DFT results

4H-SiC, Be replacing C, charge-state-specific ground-state geometry / DD-r2SCAN (remark: the same atoms are lower as another defect; not checked against measurements) / lowest principal value of the elastic dipole tensor for q = -2, EF = E_VBM (positive = expansive): 13.4 eV / P2 (principal elastic dipole components ordered P1 ≤ P2 ≤ P3, positive = expansive), q = -2, EF = E_VBM: 13.4 eV / highest principal component of the elastic dipole tensor, P_max (charge state -2, Fermi level at the valence band maximum, positive for expansion of the host): 21.3 eV